| crystal | space group | case | functional | remark | IP [eV] |
|---|---|---|---|---|---|
| Al2NP | No. 156 | (11-20) slab, slab thickness = 3.5 Å | DFT (PBE) | - | 5.70 |
| sinoite (disilicon dinitride oxide) | - | (0 1 0) slab, slab thickness = 11.0 Å | r2SCAN+rVV10 | - | 6.80 |
| hafnium orthosilicate (HfSiO4) | No. 65 | (0 1 0) slab, slab thickness = 9.8 Å | BLYP | - | 6.65 |
| Bi3SbTe6 | - | neutral Te vacancy (site 5 of 6) in a sheet, supercell of 20 atoms | DFT (PBE) | doubtful | 4.76 |